Simulation summary

MgO (Fm-3m), C on O's site, charge -2, atom: Mg with 1 C at 2.05 Å and 5 O at 2.16 to 2.19 Å, 2.1 Å from the defect by r²SCAN -> net Bader charge on Mg in the ground state 1.63 e, change in Mg Bader charge relative to the perfect crystal -0.04 e